First-principles data

r²SCAN+rVV10 run on chalcopyrite GaAlAs2 [I-42d] finished: shear modulus μ = 46 GPa, Young's modulus E = 115 GPa
r²SCAN+U run on monoclinic BaV₄O₉ (barium vanadium oxide) [P2/c, no. 13] finished: shear modulus μ = 52.5 GPa, Young's modulus E = 132 GPa
r²SCAN+U run on monoclinic NiGeO₂ [P2₁, no. 4] finished: shear modulus μ = 26 GPa, Young's modulus E = 68 GPa
r²SCAN+U run on CaFe3Ti4O12 [Im-3] finished: shear modulus μ = 113 GPa, Young's modulus E = 288 GPa
r²SCAN+rVV10 run on monoclinic ZnAs₂ (zinc arsenide) [P2₁/c, no. 14] finished: shear modulus μ = 35 GPa, Young's modulus E = 88 GPa
r²SCAN+rVV10 run on triclinic RbAlBr₆ (rubidium aluminum bromide) [P1, no. 1] finished: shear modulus μ = 4 GPa, Young's modulus E = 11 GPa
r²SCAN+U run on monoclinic SrV₄O₈ (strontium vanadium oxide) [C2/m, no. 12] finished: shear modulus μ = 40 GPa, Young's modulus E = 104 GPa
r²SCAN+D4 run on monoclinic C₃N₃Cl₃ [C2/c, no. 15] finished: shear modulus μ = 6 GPa, Young's modulus E = 15 GPa
r2SCAN run on trigonal Al₂TiN₃ (aluminum titanium nitride) [P3̄m1, no. 164] finished: shear modulus μ = 220 GPa, Young's modulus E = 524 GPa
r²SCAN+rVV10 run on tetragonal Ba₃Bi₂O₆ (barium bismuth oxide) [I4/mmm, no. 139] finished: shear modulus μ = 33 GPa, Young's modulus E = 88 GPa
r2SCAN run on monoclinic Bi₅Al₂O₁₂ (bismuth aluminum oxide) [C2/m, no. 12] finished: shear modulus μ = 50 GPa, Young's modulus E = 132 GPa
r²SCAN+rVV10 run on tetragonal CuMg₂GaS₄ (copper magnesium gallium sulfide) [I4̄2m, no. 121] finished: shear modulus μ = 26 GPa, Young's modulus E = 70 GPa
r2SCAN run on rhombohedral intermetallic Mn₃Fe₂ [R3̄m, no. 166] finished: shear modulus μ = 55 GPa, Young's modulus E = 139 GPa
r2SCAN run on orthorhombic La₃ZnO₆ (lanthanum zinc oxide) [Cmc2₁, no. 36] finished: shear modulus μ = 37 GPa, Young's modulus E = 99 GPa
r²SCAN+rVV10 run on Rb2TcCl6 [Fm-3m] finished: shear modulus μ = 11 GPa, Young's modulus E = 27 GPa
r²SCAN+U run on triclinic Fe₇Ti₅O₁₈ (iron titanium oxide) [P1, no. 1] finished: shear modulus μ = 68 GPa, Young's modulus E = 182 GPa